Computed values

According to DFT (r2SCAN), the $\mathrm{Mg_{Si}}$–$\mathrm{Li_{i}}$ complex in quartz (SiO$_2$) (space group P3$_2$21, #154) (remark: the host may rearrange around Mg_Si(0)) has an E$_b$ for $\mathrm{Mg_{Si}}^{×}$ + $\mathrm{Li_{i}}^{•}$ ⇌ ($\mathrm{Mg_{Si}}$–$\mathrm{Li_{i}}$)$^{•}$ (positive if bound) of 0.70 eV.
According to r2SCAN+rVV10 with HSE06 band edges, $\mathrm{Va_{In}}$ in ordered In$_{0.25}$Al$_{0.75}$Sb (space group P$\bar{4}$3m, #215) (remark: further charges may be stable) has a N$_{unpaired}$ (q = 0) of 3, a N$_{unpaired}$ (q = -1) of 2, a N$_{unpaired}$ (q = -2) of 1 and a N$_{unpaired}$ (q = -3) of 0.00.
At the r2SCAN with HSE06 band edges level, Ca(Ba) in barium calcium carbonate (BaCa(CO₃)₂) (space group P321, #150) (remark: further charges may be stable) shows a charge-state transition level (0/+) referenced to the VBM of 1.11 eV and a charge-state transition level (0/+) under the CBM of 4.99 eV.
At the DFT (r2SCAN) level, neutral $\mathrm{Va_{O}}$ in gamma-Zn$_3$P$_2$O$_8$ (space group P2$_1$/c, #14) (Wyckoff 4e, x = 0.19, y = 0.58, z = 0.14, oxygen-rich growth conditions) shows a formation energy E$_f$ of 4.3 eV.
At the DD-RSH-CAM level, $\mathrm{Se_{Ga}}$ in Ga$_5$P$_3$Se$_3$ (space group Pmm2, #25) (2h site at (0.5, 0.16, 0.5)) (remark: further charges may be stable) shows a charge-state transition level (0/+) referenced to the VBM of 0.29 eV, a charge-state transition level (0/+) under the CBM of 1.51 eV, a charge-state transition level (-/0) referenced to the VBM of 0.47 eV, a charge-state transition level (-/0) under the CBM of 1.33 eV, a charge-state transition level (3-/-) referenced to the VBM of 1.73 eV and a charge-state transition level (3-/-) under the CBM of 0.07 eV.
At the DFT (r2SCAN) level, the (01-12) surface of FeTi2(PO4)3 (space group R-3c) (ending in half a plane of Fe over O) shows a change in distance of the outermost Fe atoms from the slab midplane on relaxation of -0.77 angstrom.
At the r2SCAN+rVV10 level, ScPSe$_2$S$_2$ (space group P$\bar{1}$, #2) shows an out-of-plane distance between a layer's outermost nuclei of 5.25 angstrom, a bulk interlayer spacing of 6.82 angstrom and a shortest interlayer contact of 3.66 angstrom.
According to r2SCAN+U, the TaTiO$_4$(110) surface (space group I4$_1$md, #109) (terminated by 2 O over TiTa) has an isotropic part of the surface stress tensor (positive for tension) of 0.7 N/m.